A full inhibitor layer of methanesulfonic acid (bound by MeSO3H + OH* → CH3SO3* + H2O) on SiOCH, modeled as methylated amorphous SiO2 with 2.8 Si-CH3 and 1.4 OH per nm² (1.45 nm² cell, 0.7 molecules per nm²) was studied in r2SCAN+rVV10 (remark: another form might fill its gaps; one patch of a glass that a learned potential made; the slab may have a lower form), where its highest occupied level of the slab (relative to vacuum) equals -7.73 eV and its lowest unoccupied level of the slab (relative to vacuum) equals -1.33 eV.

Si(100)-(2×1):OH,H (one pair per dimer, OH confined to one side of the dimer row) (1.18 nm² cell) was studied in HSE06-D3(BJ)//r2SCAN+rVV10, where its highest occupied level of the slab (relative to vacuum) equals -5.22 eV and its lowest unoccupied level of the slab (relative to vacuum) equals -3.23 eV.

Within r2SCAN+rVV10, the etch step (*N)SiF3 + HF(g) + NH3(g) → *NH + NH3(g) + SiF4(g) (HF breaking the last Si-N back bond, with NH3 as the proton's relay; once the site has reacted with 2 HF) on amorphous Si3N4 with surface concentrations [F] = 4.3 nm⁻² and [NH] = 4.3 nm⁻² (at the Si that starts bonded to F at 1.57, F at 1.58, F at 1.58 and N at 1.67 Å, whose 1.67 Å bond breaks, 1.16 nm² cell) (remark: one patch of a glass that a learned potential made; one site of one small amorphous model; the surface is metastable, as it has a lower form) is found to have a highest occupied level of the slab (before the step, relative to vacuum) of -6.19 eV and a lowest unoccupied level of the slab (before the step, relative to vacuum) of -1.97 eV.

Within r2SCAN+rVV10, the initially bare monoclinic HfO2 (-111) surface after exchanging 3.1 O nm⁻² for 2 F apiece (1.31 nm² cell) is found to have a highest occupied level of the slab (relative to vacuum) of -7.39 eV and a lowest unoccupied level of the slab (relative to vacuum) of -2.94 eV.